First-principles data

formula  symmetry  method  unscreened intraband plasma energy [eV]  minimum unscreened plasma energy over polarizations [eV]  lowest plasmon energy ħω_pl [eV]  solar absorptance αs (opaque) [%]  visible transmittance T_vis at a film thickness of 10 nm [%]  width of the hyperbolic frequency range [eV]
HfZr2Cu4Si4  Immm  DFT-r2SCAN  3.51  3.12  17.63  48  20  0.00
Ir₂SrTiZr  I4̄m2  DFT-r2SCAN  3.12  2.92  10.22  52  29  0.00